formula, system, functional, remark, result
clean amorphous InGaZnO4 surface, "C atom (in C5HF6O2; bonded to H and 2 C) of reacted hexafluoroacetylacetone (enol) (split into C5HF6O2 (on In and Zn) and H (on O)), coverage 0.86 per nm²", HSE06 ΔSCF on r2SCAN+rVV10 geometries, "not checked against measurements; one small patch, and a learned potential made the glass; other products may be lower", C 1s CLS (ref. C bonded to H and 2 C in Hhfac gas) -0.73 eV
polar Pca2₁ phase of ZrO2 with 12.5 cat.% V and N on 6.25% of anion sites, "stress-free, one quasi-random Zr28V4O60N4 cell", DFT-r2SCAN, the polar phase is strongly distorted; a more distorted form of the stress-free polar phase is lower, "mean static dielectric constant at fixed strain 29.8; low-frequency dielectric constant along [100], the long axis, at constant strain 21.9; constant-strain static dielectric constant, b-axis component 33.0; κ along the polar axis c (static, fixed strain) 34.4"
gaseous POCl3, name: phosphoryl chloride, binary-encounter-Bethe (BEB) theory on Hartree-Fock orbitals with an ωB97M-V threshold, not checked against measurements, maximum total electron-impact ionization cross section 12.2 Å²; incident electron energy at maximum ionization cross section 79 eV
gaseous WO(OH)⁻, "triplet, anion of: hydroxooxotungsten", PBE0-D3(BJ)//ωB97X-D3(BJ), "the singlet is spin-contaminated, so the true gap is probably about twice this; a ground state's spin is unsure", singlet energy relative to the triplet (without ZPE) 0.26 eV